crystal & case & functional & remark & ΔG°(25 °C) [kJ mol⁻¹] \\
\hline
aqueous conversion of [Co(C2O4)2(H2O)2]²⁻ (octahedral, quartet, ligand bound by 4 carboxyl O) to [Co(C2O4)2(H2O)3]²⁻ (octahedral, quartet, ligand bound by 3 carboxyl O) & balanced by liquid water; ligand, in any protonation state: oxalate & r2SCAN-D4/SMD//B3LYP-D4 with no outer waters & not checked against measurements & 26.2 \\
aqueous conversion of [RuO2F(OH)(H2O)] (trigonal bipyramidal, triplet) to [RuOF(OH)3(H2O)] (octahedral, singlet) & any H2O consumed or released counted as liquid water & ωB97M-V/SMD//B3LYP-D4 with 12 explicit outer waters and a learned potential's vibrations & not checked against measurements; unsure by about 10 kJ/mol & 44.0 \\
the aqueous conversion of [In(C2H3N)(H2O)5]³⁺ (octahedral, singlet, ligand bound by 1 N) to [In(C2H3N)(H2O)6]³⁺ (pentagonal bipyramidal, singlet, ligand bound by 1 N) & balanced by liquid water; ligand, in any protonation state: acetonitrile & PBE0-D3(BJ)/SMD//B3LYP-D4 with no outer waters & not checked against measurements & 24.8 \\
aqueous conversion of [TaOCl(OH)3(H2O)]⁻ (distorted octahedral, singlet) to [TaOCl(OH)3]⁻ (square pyramidal, singlet) & any H2O consumed or released counted as liquid water & r2SCAN-D4/SMD//B3LYP-D4 with no outer waters & not checked against measurements & 3.1 \\
the aqueous conversion of [TiF2(OH)3(H2O)]⁻ (distorted octahedral, singlet) to [TiF2(OH)3]⁻ (trigonal bipyramidal, singlet) & balanced by liquid water & r2SCAN-D4/SMD//B3LYP-D4 with no outer waters & not checked against measurements & -12.6 \\
aqueous conversion of [Ni(NH3)4(H2O)2]²⁺ (octahedral, triplet) to [Ni(NH3)4(H2O)]²⁺ (square pyramidal, triplet) & any H2O consumed or released counted as liquid water & LC-ωPBE-D3(BJ)/SMD//B3LYP-D4 with no outer waters & not checked against measurements & 9.1 \\
aqueous conversion of [InF3(OH)(H2O)2]⁻ (octahedral, singlet) to [InF3(OH)]⁻ (tetrahedral, singlet) & any H2O consumed or released counted as liquid water & r2SCAN-D4/SMD//B3LYP-D4 with no outer waters & not checked against measurements & 14.8 \\
aqueous conversion of [Cu(SO3)(H2O)3] (square pyramidal, doublet, ligand bound by 2 O) to [Cu(SO3)(H2O)2] (square planar, doublet, ligand bound by 2 O) & balanced by liquid water; ligand, in any protonation state: sulfite & r2SCAN-D4/SMD//B3LYP-D4 with no outer waters & not checked against measurements & 6.6 \\
the aqueous conversion of [ZnCl(H2O)5]⁺ (octahedral, singlet) to [ZnCl(H2O)4]⁺ (trigonal bipyramidal, singlet) & balanced by liquid water & PBE0-D3(BJ)/SMD//B3LYP-D4 with no outer waters & not checked against measurements & -2.3 \\
aqueous conversion of [Au(C2H4NO2)(H2O)] (linear, singlet, ligand bound by 1 amine N) to [Au(C2H5NO2)(OH)] (linear, singlet, ligand bound by 1 amine N, protonated at carboxyl O) & balanced by liquid water; ligand, in any protonation state: glycinate & ωB97M-V/SMD//B3LYP-D4 with no outer waters & not checked against measurements & 1.3 \\
aqueous conversion of [Ti(C6H7O7)(OH)(H2O)3]²⁺ (distorted octahedral, singlet, ligand bound by 1 alcohol O and 1 carboxyl O, protonated at carboxyl O ×3) to [Ti(C6H8O7)(OH)2(H2O)3]²⁺ (octahedral, singlet, ligand bound by 1 carboxyl O, protonated at alcohol O and carboxyl O ×3) & balanced by liquid water; ligand, in any protonation state: citrate & r2SCAN-D4/SMD//B3LYP-D4 with no outer waters & not checked against measurements & 33.8 \\
the aqueous conversion of [Co(C4H4O6)(H2O)4]⁺ (octahedral, singlet, ligand bound by 1 alcohol O and 1 carboxyl O, protonated at alcohol O and carboxyl O) to [Co(C4H5O6)(OH)(H2O)3]⁺ (octahedral, quintet, ligand bound by 1 alcohol OH and 1 carboxyl O, protonated at alcohol O, carboxyl O and coordinated alcohol O) & balanced by liquid water; ligand, in any protonation state: L-tartrate & PBE0-D3(BJ)/SMD//B3LYP-D4 with no outer waters & not checked against measurements & 12.1 \\
aqueous conversion of [In(C2O4)(OH)(H2O)3] (octahedral, singlet, ligand bound by 2 carboxyl O) to [In(C2O4)(OH)(H2O)2] (trigonal bipyramidal, singlet, ligand bound by 2 carboxyl O) & balanced by liquid water; ligand, in any protonation state: oxalate & ωB97M-V/SMD//B3LYP-D4 with no outer waters & not checked against measurements & 20.5 \\
the aqueous conversion of [GeF3(OH)2]⁻ (trigonal bipyramidal, singlet) to [GeF3(OH)2(H2O)]⁻ (octahedral, singlet) & balanced by liquid water & PBE0-D3(BJ)/SMD//B3LYP-D4 with no outer waters & not checked against measurements & 29.9 \\
aqueous conversion of [WO3(H3SiO4)]⁻ (tetrahedral, singlet, ligand bound by 1 O, protonated at O ×3) to [WO2(H3SiO4)(OH)2]⁻ (square pyramidal, singlet, ligand bound by 1 O, protonated at O ×3) & balanced by liquid water; ligand, in any protonation state: silicate & ωB97M-V/SMD//B3LYP-D4 with no outer waters & not checked against measurements & 9.8 \\
aqueous conversion of [Co(C3H6NO2)(H2O)4]⁺ (octahedral, quartet, ligand bound by 1 amine N and 1 carboxyl O) to [Co(C3H6NO2)(H2O)3]⁺ (trigonal bipyramidal, quartet, ligand bound by 1 amine N and 1 carboxyl O) & balanced by liquid water; ligand, in any protonation state: β-alaninate & ωB97M-V/SMD//B3LYP-D4 with no outer waters & not checked against measurements & 16.7 \\
the aqueous conversion of [Al(HO2)(OH)(H2O)4]⁺ (octahedral, singlet, ligand bound by 1 O, protonated at O) to [Al(HO2)(OH)(H2O)3]⁺ (trigonal bipyramidal, singlet, ligand bound by 1 O, protonated at O) & balanced by liquid water; ligand, in any protonation state: peroxide & r2SCAN-D4/SMD//B3LYP-D4 with no outer waters & not checked against measurements & 8.9 \\
the aqueous conversion of [Sr(C2H3O2)(H2O)8]⁺ (capped square antiprismatic, singlet, ligand bound by 1 carboxyl O) to [Sr(C2H3O2)(H2O)6]⁺ (dodecahedral, singlet, ligand bound by 2 carboxyl O) & balanced by liquid water; ligand, in any protonation state: acetate & ωB97M-V/SMD//B3LYP-D4 with no outer waters & not checked against measurements & -12.0 \\
the aqueous conversion of [Bi(NH3)(OH)(H2O)5]²⁺ (distorted pentagonal bipyramidal, singlet) to [Bi(NH3)(OH)(H2O)4]²⁺ (pentagonal pyramidal, singlet) & balanced by liquid water & LC-ωPBE-D3(BJ)/SMD//B3LYP-D4 with no outer waters & not checked against measurements & -9.0 \\
aqueous conversion of [Co(C3H2O4)(H2O)4] (octahedral, quartet, ligand bound by 2 carboxyl O) to [Co(C3H2O4)(H2O)3] (trigonal bipyramidal, quartet, ligand bound by 2 carboxyl O) & balanced by liquid water; ligand, in any protonation state: malonate & ωB97M-V/SMD//B3LYP-D4 with no outer waters & not checked against measurements & 9.9 \\
the aqueous conversion of [Hg(C2H8N2)(H2O)3]²⁺ (distorted square pyramidal, singlet, ligand bound by 2 amine N) to [Hg(C2H9N2)(OH)]²⁺ (linear, singlet, ligand bound by 1 amine N, protonated at amine N) & balanced by liquid water; ligand, in any protonation state: ethylenediamine & ωB97M-V/SMD//B3LYP-D4 with no outer waters & not checked against measurements & -7.9 \\
aqueous conversion of [Cu(S2O3)(H2O)3]⁻ (roughly seesaw, singlet, ligand bound by 1 S) to [Cu(S2O3)(H2O)2]⁻ (T-shaped, singlet, ligand bound by 1 S) & balanced by liquid water; ligand, in any protonation state: thiosulfate & PBE0-D3(BJ)/SMD//B3LYP-D4 with no outer waters & not checked against measurements & -4.9 \\
the aqueous conversion of [Co(H2PO2)(H2O)5]⁺ (octahedral, quartet, ligand bound by 1 O) to [Co(H2PO2)(H2O)4]⁺ (trigonal bipyramidal, quartet, ligand bound by 1 O) & balanced by liquid water; ligand, in any protonation state: hypophosphite & ωB97M-V/SMD//B3LYP-D4 with no outer waters & not checked against measurements & 21.8 \\
aqueous conversion of [AgI(H2O)] (linear, singlet) to [AgI(H2O)2] (T-shaped, singlet) & any H2O consumed or released counted as liquid water & ωB97M-V/SMD//B3LYP-D4 with no outer waters & not checked against measurements & 1.5 \\